DFT results

## gallium mononitride
PBEsol on HSE06 bands+SOC results
directionally averaged electron mobility at 300 K: 1617 cm² V⁻¹ s⁻¹
mobility of electrons within the basal plane at T = 300 K: 1675 cm² V⁻¹ s⁻¹
μe along c at 300 K: 1500 cm² V⁻¹ s⁻¹
electron mobility along the stress direction at 300 K: 1500 cm² V⁻¹ s⁻¹
electron mobility μe at 300 K averaged over directions normal to the stress axis: 1675 cm² V⁻¹ s⁻¹
hole mobility μh at 300 K (averaged over directions): 59.77 cm² V⁻¹ s⁻¹
expt.: electron mobility = 1200 cm²/(V s) (wurtzite), electron mobility = 1000 cm²/(V s) (wurtzite), electron mobility = 1000 cm²/(V s) (bulk), hole mobility = 30 cm²/(V s) (wurtzite, 300 K)

## YGaN2 (space group P-4m2), -2% biaxial strain in the (001) plane
PBEsol on HSE06 bands+SOC results
remark: doubtful
directionally averaged electron mobility at 300 K: 383.5 cm² V⁻¹ s⁻¹
mean electron mobility in the plane of strain at 300 K: 361.4 cm² V⁻¹ s⁻¹
electron mobility μe normal to the strain plane at 300 K: 427.5 cm² V⁻¹ s⁻¹
hole mobility μh at 300 K (averaged over directions): 37.88 cm² V⁻¹ s⁻¹
average hole mobility in the strained plane at 300 K: 25.67 cm² V⁻¹ s⁻¹
out-of-plane hole mobility at 300 K (normal to the strain plane): 62.31 cm² V⁻¹ s⁻¹

## tetragonal C3Si2Ti (space group I-4m2, No. 119), +2% biaxial strain parallel to (001)
PBEsol on HSE06 bands+SOC results
directionally averaged electron mobility at 300 K: 115.3 cm² V⁻¹ s⁻¹
mean electron mobility in the plane of strain at 300 K: 164.0 cm² V⁻¹ s⁻¹